Simulation summary

formula; space group; theory; result
monoclinic K₂Au₂PuTe₄; No. 12; r2SCAN+rVV10; computed band-gap energy 0.0 eV
monoclinic C₁₂H₁₂CoN₁₀O₂S₂; No. 14; r2SCAN+rVV10; volume 11 A^3/atom
FePtSe4; C2/m; r2SCAN+rVV10; density of states at the Fermi level with spin-orbit coupling 0.33 per eV per atom
LiCeCuS3; P21/m; DFT-r2SCAN; "principal component of the electric field gradient at the lithium site -0.04 ×10²¹ V/m²; Li quadrupolar asymmetry parameter η_Q 0.43; magnitude of the Li quadrupole coupling constant 0.038 MHz; max. NQR freq. (Li) 0.020 MHz; principal component of the electric field gradient at the copper site 0.25 ×10²¹ V/m²; Cu quadrupolar asymmetry parameter η_Q 0.83"